DFT results

DFT-r2SCAN gives Ba6Ir2Au in P-31m a resistivity times mean free path along worst axis of 60.1 ×10⁻¹⁶ Ω m².
DFT-r2SCAN gives Pd12Cu6Bi in R-3 a resistivity times mean free path along worst axis of 17.5 ×10⁻¹⁶ Ω m².
DFT-r2SCAN gives CaFeNb2N4 in Cmcm a resistivity times mean free path along worst axis of 139 ×10⁻¹⁶ Ω m².
DFT-r2SCAN predicts that Hf2CrIn in P4/mmm has a resistivity times mean free path along worst axis of 54.7 ×10⁻¹⁶ Ω m².
DFT-r2SCAN gives Zr4NiZn3 in P4/mmm a resistivity times mean free path along worst axis of 102 ×10⁻¹⁶ Ω m².
DFT-r2SCAN gives La11Pd4Al9 in Cmmm a resistivity times mean free path along worst axis of 80.2 ×10⁻¹⁶ Ω m².
DFT-r2SCAN predicts that Y3Zn2Ge4 in C2/m has a resistivity times mean free path along worst axis of 44.2 ×10⁻¹⁶ Ω m².
DFT-r2SCAN gives La2Cu4AuGa3 in P-4m2 a resistivity times mean free path along worst axis of 23.4 ×10⁻¹⁶ Ω m².